{"compound": "SrCaSe2S2", "space_group": "No. 30", "method": "DFT-r2SCAN", "mean S NN distance [Å]": 2.257}
{"compound": "Y2IrIn", "space_group": "P4/mmm", "method": "DFT-PBEsol", "remark": "doubtful", "mean density of states in a window of roughly ±0.2 eV centred on EF [states/eV per atom]": 0.488}
{"compound": "La2YLuO6", "space_group": "No. 146", "system": "neutral Lu on the La site (Lu(La)) (site 2 of 2), 30 atoms per supercell", "method": "DFT-HSE06", "calculated largest eigenvalue gap in the neighborhood of the Fermi level [eV]": 5.456, "calculated energy gap between occupied and unoccupied states [eV]": 5.456}
{"compound": "SrMg5Y4", "space_group": "No. 123", "system": "neutral vacancy on the Mg sublattice (V(Mg)) (site 3 of 3), 40-atom supercell, referenced to the pure elements", "method": "DFT-HSE06", "remark": "doubtful: it includes the strain energy of another functional's geometry", "E_f [eV]": 1.8}
{"compound": "NiAl12 (001)", "space_group": "No. 204", "system": "film thickness 11.2 Å", "method": "DFT-PBEsol", "E_vac − EF [eV]": 4.1}
{"compound": "PtPd3Cu3", "space_group": "No. 148", "system": "neutral Pd on the Pt site (Pd(Pt)), 28-atom supercell, referenced to the pure elements", "method": "DFT-HSE06", "remark": "doubtful: it includes the strain energy of another functional's geometry", "E_f [eV]": 0.0}
{"compound": "HfZrV4", "space_group": "No. 216", "system": "neutral vacancy on the vanadium sublattice (v(V)), 24 atoms per supercell", "method": "DFT-PBEsol", "mean density of states in a window of roughly ±0.4 eV centred on EF [states/eV per atom]": 1.627}
{"compound": "Fe2Ga2S5", "space_group": "P63/mmc", "system": "sheet, 1 layer", "method": "DFT-HSE06", "remark": "not the ground state; doubtful", "calculated bandgap [eV]": 1.4}